First-principles data

Calculations on the reaction Mo(CO)6 → Mo(CO)5* + CO* at a full inhibitor layer of butyltrihydroxysilane (bound by Si(nBu)(OH)3 → SiC4H11O3* + ½ H2; 5.4 per nm²), less one molecule per cell, on bare W(110) surface (1.48 nm² surface unit cell, gas-phase pressure of 10 Pa) with transition-state theory on rev-vdW-DF2//r²SCAN+rVV10 (remark: not checked against measurements; from a constrained structure, not a true saddle; other bonds change too; the inhibitors move aside, over an unknown barrier; the product can fall back, so it assumes a further step that takes 1 s; the reference layer relaxed to a lower form; with estimated vibrations) yield a log10 of the net rate per site in s⁻¹, ignoring competing reactions (150 °C) of -27.9, a log10 of the net rate per site in s⁻¹, ignoring competing reactions (250 °C) of -25.6 and a log10 of the net rate per site in s⁻¹, ignoring competing reactions (350 °C) of -23.9.